A15 V3Sn (space group #223), Mg substitutional on Sn (Mg_Sn), sublattice concentration 1/8 by optPBE-vdW → density of states within about 0.4 eV of the Fermi level 1.470 states/eV per atom